Calculated properties

Calculations on HfPd2Au4 (No. 12) with DFT (r2SCAN) yield a Hf 5d partial density of states at the Fermi level per eV per Hf atom of 0.80, a Pd 4d partial density of states at the Fermi level per eV per Pd atom of 0.25 and an Au 5d partial density of states at the Fermi level per eV per Au atom of 0.090.